{"formula": "orthorhombic C12H8O4S4", "sg": "C2221", "case": "(001)-plane biaxial strain: -2.4%", "xc": "r2SCAN+D3(BJ)-ATM", "CBM effective mass [m_0]": 1.62}
{"formula": "trigonal Pb5ZnS3Te3", "sg": "P3m1", "xc": "PBEsol", "remark": "doubtful: the gap is so narrow that the bands may be inverted", "CBM effective mass [m_0]": 0.19}
{"formula": "triclinic SrMg3PbN4", "sg": "P-1", "case": "27% unlike-species pairs, P1 ordering", "xc": "SCAN", "CBM effective mass [m_0]": 0.17}
{"formula": "scheelite-type CaSeO4", "xc": "AM05", "CBM effective mass [m_0]": 0.55}